DFT results

A defect pair of a tungsten-on-hafnium substitution and a vacancy on the oxygen sublattice (W_Hf–V_O) in monoclinic hafnium(IV) oxide in P2_1/c (on the O site with 4 Hf neighbours at a mean 2.20 Å, net spin 2 μB at charge 0 and 3 μB at charge -1, in a metastable form at charge -1) was studied in hybrid DFT (HSE06) (remark: from an extrapolated curve; such barriers missed their lab check, and real ones can be far lower), where its classical activation energy for electron capture at charge 0, from the CC diagram equals 0.03 eV and its Marcus barrier for electron capture in charge state 0 equals 0.03 eV.
Mg on In's site next to a vacancy of In in bixbyite In2O3 in Ia-3 (on the In site with 6 O neighbours at a mean 2.18 Å and the In site with 6 O neighbours at a mean 2.19 Å, net spin 3 μB at charge +1 and 2 μB at charge 0) was studied in DFT (r2SCAN) (remark: the same atoms are lower as another defect; from an extrapolated curve; such barriers missed their lab check, and real ones can be far lower), where its classical activation energy for electron capture at charge +1, from the CC diagram equals 0.70 eV.
Within hybrid DFT (HSE06), Sn on Si's site next to interstitial C in diamond cubic Si in Fd-3m (net spin 0 μB at charge 0 and 1 μB at charge -1) (remark: such barriers missed their lab check, and real ones can be far lower) is found to have a classical activation energy for electron capture at charge 0, from the CC diagram of 0.00 eV, a Marcus barrier for electron capture in charge state 0 of 0.00 eV and a non-radiative hole-capture barrier by Marcus theory, starting from charge state -1 of 2.44 eV.
Within DFT (r2SCAN), a defect pair of a scandium-on-gallium substitution and an interstitial fluorine atom (Sc_Ga–F_i) in gallium mononitride (net spin 1 μB at charge 0 and 0 μB at charge -1) (remark: one charge is never the lowest (negative U); from an extrapolated curve; such barriers missed their lab check, and real ones can be far lower) is found to have a classical thermal barrier for hole capture from the 1D configuration-coordinate model, starting charge state -1 of 0.31 eV.
An interstitial copper atom (Cu_i) in alpha-aluminum(III) oxide in R-3c (net spin 2 μB at charge +3 and 1 μB at charge +2) was studied in DD-r2SCAN (remark: such barriers missed their lab check, and real ones can be far lower), where its classical thermal barrier for hole capture from the 1D configuration-coordinate model, starting charge state +2 equals 0.03 eV and its non-radiative hole-capture barrier by Marcus theory, starting from charge state +2 equals 0.02 eV.
Within hybrid DFT (HSE06), a defect pair of a zirconium-on-gallium substitution and a vacancy on the gallium sublattice (Zr_Ga–V_Ga) in β-gallium sesquioxide in C2/m (on the Ga site with 4 O neighbours at a mean 1.84 Å and the Ga site with 6 O neighbours at a mean 2.00 Å, net spin 1 μB at charge -1 and 0 μB at charge -2, in a metastable form at charge -1 and -2) (remark: one charge is never the lowest (negative U); such barriers missed their lab check, and real ones can be far lower) is found to have a classical activation energy for electron capture at charge -1, from the CC diagram of 0.13 eV and a Marcus barrier for electron capture in charge state -1 of 0.14 eV.
A carbon-on-oxygen substitution (C_O) in magnesium monoxide (net spin 2 μB at charge 0 and 1 μB at charge -1) was studied in DFT (r2SCAN) (remark: from an extrapolated curve; such barriers missed their lab check, and real ones can be far lower), where its classical activation energy for electron capture at charge 0, from the CC diagram equals 0.47 eV and its classical thermal barrier for hole capture from the 1D configuration-coordinate model, starting charge state -1 equals 0.82 eV.
A niobium-on-indium substitution (Nb_In) in indium monophosphide (net spin 0 μB at charge +2 and 1 μB at charge +1) was studied in DD-r2SCAN (remark: from an extrapolated curve; such barriers missed their lab check, and real ones can be far lower), where its classical activation energy for electron capture at charge +2, from the CC diagram equals 1.62 eV.
Within DFT (r2SCAN), a carbon-on-oxygen substitution (C_O) in monoclinic zirconium(IV) oxide in P2_1/c (on the O site with 3 Zr neighbours at a mean 2.09 Å, net spin 1 μB at charge +1 and 0 μB at charge 0, in a metastable form at charge 0) (remark: one charge is never the lowest (negative U); the host also self-traps holes; such barriers missed their lab check, and real ones can be far lower) is found to have a classical thermal barrier for hole capture from the 1D configuration-coordinate model, starting charge state 0 of 0.77 eV and a non-radiative hole-capture barrier by Marcus theory, starting from charge state 0 of 0.80 eV.
A defect pair of a carbon self-interstitial and an interstitial oxygen atom (C_i–O_i) in 4H-carborundum (net spin 0 μB at charge +2 and 1 μB at charge +1) was studied in DD-r2SCAN (remark: from an extrapolated curve; such barriers missed their lab check, and real ones can be far lower), where its classical activation energy for electron capture at charge +2, from the CC diagram equals 2.49 eV.
An interstitial tantalum atom (Ta_i) in beta-trisilicon tetranitride (net spin 0 μB at charge -1 and 1 μB at charge -2, in a metastable form at charge -1) was studied in DFT (r2SCAN) (remark: one charge is never the lowest (negative U); a lower electronic state was found; the same atoms are lower as another defect; such barriers missed their lab check, and real ones can be far lower), where its classical activation energy for electron capture at charge -1, from the CC diagram equals 0.63 eV and its Marcus barrier for electron capture in charge state -1 equals 0.61 eV.
Mn incorporated on the Y sublattice in cubic O3Y2 in Ia-3 (Y site type: 6 × O at mean 2.28 Å, spin polarization 3 μB at q = +1 and 4 μB at q = 0) was studied in hybrid DFT (HSE06) (remark: the host also self-traps holes; such barriers missed their lab check, and real ones can be far lower), where its classical thermal barrier for hole capture from the 1D configuration-coordinate model, starting charge state 0 equals 0.05 eV and its non-radiative hole-capture barrier by Marcus theory, starting from charge state 0 equals 0.02 eV.